First-principles data

cubic SrTiO3 (Pm-3m) doped with Ta on 12.5% of the Ti sites (2.1×10²¹ cm⁻³), neutral dopants in a periodic supercell, undoped r2SCAN lattice parameters, without SOC
functional: TASK on r²SCAN geometries
remark: not checked against measurements; forms that distort the whole host were lower
magnetic moment per dopant: -0.14 μB
magnetic moment on Ta: -0.01 μB
magnetic moment on Ta's neighbors: 0.01 μB